First-principles data

PtIrO₄ in I4₁md, tetragonal was studied in DFT-r2SCAN, where its highest spin moment in any atom-centred sphere equals 0.26 μ_B and its total energy of the lowest non-AM ordering minus that of the lowest AM ordering equals -8.2 meV per magnetic atom.